{"formula": "Ag1 La1 O1 Se1", "sg": "P3m1, No. 156", "xc": "r2SCAN+D3(BJ)-ATM", "min. optical phonon freq. at Γ (imag. as negative) [1/cm]": 40.56}
{"formula": "Ba2 Hf1 O6 Zr1", "sg": "Fm-3m, No. 225", "xc": "LDA", "min. optical phonon freq. at Γ (imag. as negative) [1/cm]": -25.42}
{"formula": "As1 Cd2 Cl1", "sg": "P3m1, No. 156", "case": "-2% uniaxial strain along [0001]", "xc": "GGA-PBEsol", "min. optical phonon freq. at Γ (imag. as negative) [1/cm]": 28.55}
{"formula": "B2 RuAl", "sg": "Pm-3m", "case": "+2.4% biaxial strain in the (001) plane, other dimensions held", "xc": "r²SCAN", "min. optical phonon freq. at Γ (imag. as negative) [1/cm]": 293.1}
{"formula": "C6 Si3 Ta1 V2", "sg": "P3m1, No. 156", "xc": "PET-MAD-S 1.6 (machine-learned potential)", "min. optical phonon freq. at Γ (imag. as negative) [1/cm]": 76.87}
{"formula": "corundum-type indium oxide", "sg": "R-3c, No. 167", "case": "+1.2% biaxial strain in the (0001) plane", "xc": "GGA-PBE", "min. optical phonon freq. at Γ (imag. as negative) [1/cm]": 115.8}
{"formula": "hexagonal close-packed lithium", "xc": "PET-OMat-S (machine-learned potential)", "min. optical phonon freq. at Γ (imag. as negative) [1/cm]": 122.6}
{"formula": "Al5 As1 P4", "sg": "Imm2, No. 44", "xc": "GGA-PBEsol", "min. optical phonon freq. at Γ (imag. as negative) [1/cm]": 86.68}
{"formula": "Ge3 Si1", "sg": "C2/m, No. 12", "case": "+3% uniaxial strain along [001], other dimensions held", "xc": "LDA", "min. optical phonon freq. at Γ (imag. as negative) [1/cm]": 62.13}
{"formula": "sulfur", "sg": "P3121, No. 152", "xc": "PBE+D3", "min. optical phonon freq. at Γ (imag. as negative) [1/cm]": 97.56}
{"formula": "alumina", "sg": "R3m, No. 160", "case": "-3% biaxial strain in the (0001) plane, other dimensions held", "xc": "GGA-PBE", "min. optical phonon freq. at Γ (imag. as negative) [1/cm]": 223.2}
{"formula": "rutile tin dioxide", "xc": "SevenNet-0 (machine-learned potential)", "min. optical phonon freq. at Γ (imag. as negative) [1/cm]": 109.9}
{"formula": "As1 Ga3 Sb2", "sg": "I-4m2, No. 119", "case": "+2.4% uniaxial strain along [001]", "xc": "MACE-MPA-0+D3(BJ) (machine-learned potential)", "min. optical phonon freq. at Γ (imag. as negative) [1/cm]": 53.58}
{"formula": "cubic cesium lead bromide", "xc": "PET-OMAD-S (machine-learned potential)", "min. optical phonon freq. at Γ (imag. as negative) [1/cm]": -26.91}
{"formula": "ZrO2", "sg": "Pca21", "case": "-0.5% biaxial strain in the (001) plane", "xc": "GGA-PBEsol", "min. optical phonon freq. at Γ (imag. as negative) [1/cm]": 125.0}
{"formula": "ZnAl", "sg": "R-3m", "case": "on the lattice of CdAl", "xc": "r²SCAN", "min. optical phonon freq. at Γ (imag. as negative) [1/cm]": 50.35}